Calculated properties

Q: What does LAK on r²SCAN geometries give for an O vacancy (charge +1; the missing O was bonded to 2 In and 1 Ga; nearest metals Ga at 1.7 Å, In at 2.0 Å, In at 2.3 Å, Ga at 3.3 Å and Zn at 3.8 Å) in amorphous InGaZnO4 of low density (4.75 g/cm³) (remark: not checked against measurements; a learned potential made the glass; this form is never the stable one in HSE06)?
A: The standard deviation of the full EPR spectrum due to In, Ga and H hyperfine splittings is 115.0 mT, the overall ESR hyperfine broadening from In, Ga and H nuclei (standard deviation σ, single dominant nucleus excluded) is 37.7 mT and the participation ratio (PR) of the spin density as a fraction of a roughly 170-atom cell is 0.067.

Q: What does r2SCAN give for an O vacancy holding two H (charge +1; as two H on metals; the missing O was bonded to 1 In and 3 Zn; nearest metals Zn at 1.7 Å, In at 1.9 Å, Zn at 2.2 Å, Zn at 2.7 Å and In at 3.2 Å) in amorphous In-Zn oxide (In:Zn = 1:2) (remark: not checked against measurements; a learned potential made the glass; this form is never the stable one in HSE06)?
A: The standard deviation of the full EPR spectrum due to In, Ga and H hyperfine splittings is 24.5 mT, the overall ESR hyperfine broadening from In, Ga and H nuclei (standard deviation σ, single dominant nucleus excluded) is 12.3 mT and the participation ratio (PR) of the spin density as a fraction of a roughly 160-atom cell is 0.078.

Task: estimate the LAK on r²SCAN geometries result for an O vacancy holding one H (charge 0; as H on metal; the missing O was bonded to 1 In, 1 Ga and 2 Zn; nearest metals In at 2.0 Å, In at 2.0 Å, Zn at 2.1 Å, Ga at 2.6 Å and Zn at 3.3 Å) in amorphous In-Ga-Zn oxide (In:Ga:Zn = 1:1:2) (remark: not checked against measurements; a learned potential made the glass; it may ionize in a larger cell; this form is never the stable one in HSE06).
Answer: standard deviation of the full EPR spectrum due to In, Ga and H hyperfine splittings 247.0 mT, overall ESR hyperfine broadening from In, Ga and H nuclei (standard deviation σ, single dominant nucleus excluded) 140.2 mT and participation ratio (PR) of the spin density as a fraction of a roughly 160-atom cell 0.079

Q: What does LAK on r²SCAN geometries give for an O vacancy (charge +1; the missing O was bonded to 2 Ga and 1 Zn; nearest metals Ga at 1.7 Å, Ga at 1.7 Å, Zn at 2.0 Å, Zn at 3.1 Å and Zn at 3.5 Å) in amorphous In-Ga-Zn oxide (In:Ga:Zn = 1:3:6) (remark: not checked against measurements; a learned potential made the glass; this form is never the stable one in HSE06)?
A: The standard deviation of the full EPR spectrum due to In, Ga and H hyperfine splittings is 111.6 mT, the overall ESR hyperfine broadening from In, Ga and H nuclei (standard deviation σ, single dominant nucleus excluded) is 13.1 mT and the participation ratio (PR) of the spin density as a fraction of a roughly 150-atom cell is 0.033.

Task: estimate the HSE06 on r²SCAN geometries result for interstitial H (charge 0; as H on metal; nearest metals Zn at 1.6 Å, Zn at 1.9 Å, In at 2.4 Å, Zn at 3.1 Å and Zn at 3.2 Å) in amorphous oxide of In and Zn in the atomic ratio 1:1 (remark: not checked against measurements; a learned potential made the glass; the structure isn't a minimum in HSE06; this form is never the stable one in HSE06).
Answer: standard deviation of the full EPR spectrum due to In, Ga and H hyperfine splittings 17.5 mT, overall ESR hyperfine broadening from In, Ga and H nuclei (standard deviation σ, single dominant nucleus excluded) 13.7 mT and participation ratio (PR) of the spin density as a fraction of a roughly 160-atom cell 0.056

Q: What does HSE06 on r²SCAN geometries give for an O vacancy (charge +1; the missing O was bonded to 1 In and 3 Zn; nearest metals Zn at 1.6 Å, In at 2.1 Å, Zn at 2.1 Å, Zn at 2.5 Å and Zn at 3.1 Å) in amorphous oxide of In and Zn in the atomic ratio 1:3 (remark: not checked against measurements; a learned potential made the glass; it may ionize in a larger cell; this form is never the stable one in HSE06)?
A: The standard deviation of the full EPR spectrum due to In, Ga and H hyperfine splittings is 36.9 mT, the overall ESR hyperfine broadening from In, Ga and H nuclei (standard deviation σ, single dominant nucleus excluded) is 18.4 mT and the participation ratio (PR) of the spin density as a fraction of a roughly 150-atom cell is 0.084.

Task: estimate the LAK on r²SCAN geometries result for an O vacancy (charge +1; the missing O was bonded to 2 Ga and 1 Zn; nearest metals Ga at 1.6 Å, Zn at 2.0 Å, Ga at 2.5 Å, Zn at 2.9 Å and Ga at 3.1 Å) in amorphous Ga-Zn oxide (Ga:Zn = 2:1) (remark: not checked against measurements; a learned potential made the glass; this form is never the stable one in HSE06).
Answer: standard deviation of the full EPR spectrum due to In, Ga and H hyperfine splittings 103.4 mT, overall ESR hyperfine broadening from In, Ga and H nuclei (standard deviation σ, single dominant nucleus excluded) 3.9 mT and participation ratio (PR) of the spin density as a fraction of a roughly 170-atom cell 0.031

Q: What does r2SCAN give for an O vacancy holding two H (charge +1; as two H on metals; the missing O was bonded to 2 In, 1 Ga and 1 Zn; nearest metals In at 2.1 Å, In at 2.1 Å, Ga at 2.3 Å, Zn at 2.8 Å and Ga at 3.3 Å) in a-InGaZnO (In:Ga:Zn = 3:1:2) (remark: not checked against measurements; a learned potential made the glass; this form is never the stable one in HSE06)?
A: The standard deviation of the full EPR spectrum due to In, Ga and H hyperfine splittings is 17.0 mT, the overall ESR hyperfine broadening from In, Ga and H nuclei (standard deviation σ, single dominant nucleus excluded) is 8.4 mT and the participation ratio (PR) of the spin density as a fraction of a roughly 170-atom cell is 0.041.

Q: What does HSE06 on r²SCAN geometries give for an O vacancy holding one H (charge 0; as H on metal; the missing O was bonded to 1 In, 1 Ga and 1 Zn; nearest metals Ga at 1.8 Å, Zn at 1.9 Å, In at 2.7 Å, Zn at 3.0 Å and Zn at 3.3 Å) in amorphous In-Ga-Zn oxide (In:Ga:Zn = 2:1:2) (remark: not checked against measurements; a learned potential made the glass; it may ionize in a larger cell; this form is never the stable one in HSE06)?
A: The standard deviation of the full EPR spectrum due to In, Ga and H hyperfine splittings is 718.4 mT, the overall ESR hyperfine broadening from In, Ga and H nuclei (standard deviation σ, single dominant nucleus excluded) is 22.0 mT and the participation ratio (PR) of the spin density as a fraction of a roughly 160-atom cell is 0.025.

Q: What does HSE06 on r²SCAN geometries give for an O vacancy (charge +1; the missing O was bonded to 2 In and 1 Ga; nearest metals In at 2.0 Å, Ga at 3.1 Å, In at 3.1 Å, Ga at 3.2 Å and Ga at 3.2 Å) in amorphous oxide of In and Ga in the atomic ratio 1:1 (remark: not checked against measurements; a learned potential made the glass; this form is never the stable one in HSE06)?
A: The standard deviation of the full EPR spectrum due to In, Ga and H hyperfine splittings is 819.3 mT, the overall ESR hyperfine broadening from In, Ga and H nuclei (standard deviation σ, single dominant nucleus excluded) is 15.0 mT and the participation ratio (PR) of the spin density as a fraction of a roughly 180-atom cell is 0.016.

Q: What does HSE06 on r²SCAN geometries give for interstitial H (charge 0; as H on metal; nearest metals Ga at 2.1 Å, Ga at 2.1 Å, Ga at 2.6 Å, Ga at 3.0 Å and Ga at 3.1 Å) in amorphous oxide of In and Ga in the atomic ratio 1:5 (remark: not checked against measurements; a learned potential made the glass; this form is never the stable one in HSE06)?
A: The standard deviation of the full EPR spectrum due to In, Ga and H hyperfine splittings is 22.9 mT, the overall ESR hyperfine broadening from In, Ga and H nuclei (standard deviation σ, single dominant nucleus excluded) is 7.3 mT and the participation ratio (PR) of the spin density as a fraction of a roughly 180-atom cell is 0.020.

Q: What does HSE06 on r²SCAN geometries give for an O vacancy (charge +1; the missing O was bonded to 2 In and 1 Ga; nearest metals In at 2.0 Å, In at 2.1 Å, Ga at 2.8 Å, Zn at 3.7 Å and Ga at 3.8 Å) in a-InGaZnO (In:Ga:Zn = 2:1:1) (remark: not checked against measurements; a learned potential made the glass; this form is never the stable one in HSE06)?
A: The standard deviation of the full EPR spectrum due to In, Ga and H hyperfine splittings is 443.2 mT, the overall ESR hyperfine broadening from In, Ga and H nuclei (standard deviation σ, single dominant nucleus excluded) is 54.5 mT and the participation ratio (PR) of the spin density as a fraction of a roughly 170-atom cell is 0.029.